Calculated properties

optB88-vdW//rev-vdW-DF2 gives the reaction CH3OH* → CH3O* + H* on Rh(211) precovered with 1.7 (MeCp) per nm² (1.78 nm² cell) (remark: the same calculation in rev-vdW-DF2 missed its lab check on clean surfaces' barriers; the layer has a lower arrangement that the search missed; the clean surface's cell may differ in width) a ΔE<sub>a</sub>,app (covered − clean), with gas-phase reference states of 0.05 eV.
RPBE//rev-vdW-DF2 gives the reaction Ru(acac)3* → Ru(acac)2* + acac* on Ru(10-15) precovered with 5.9 O per nm² (1.69 nm² cell, acac: acetylacetonate) (remark: the layer rearranges into a higher form than its reference, and a lower one may exist; the search may have missed a lower arrangement of the layer; the clean surface was searched harder than the layer) a ΔE<sub>a</sub>,app (covered − clean), with gas-phase reference states of 2.54 eV.
r2SCAN+rVV10//rev-vdW-DF2 predicts that the reaction Mo((CH3)3CN)2Cl2* → Mo((CH3)3CN)2Cl* + Cl* on Mo(110) precovered with 6.8 Cl per nm² (periodic surface cell of 1.75 square nanometres) (remark: the same calculation in rev-vdW-DF2 missed its lab check on clean surfaces' barriers; an earlier saddle may be higher; the clean surface's value is doubtful) has a ΔE<sub>a</sub>,app (covered − clean), with gas-phase reference states of 4.06 eV.
RPBE//rev-vdW-DF2 predicts that the reaction Ir(MeCp)(cod)* → Ir(cyclo[C(CH2)CHCHCHCH])(cod)* + H* on Ir(111) precovered with 5.0 O per nm² (1.61 nm² cell, cod: 1,5-cyclooctadiene) has a ΔE<sub>a</sub>,app (covered − clean), with gas-phase reference states of 0.11 eV.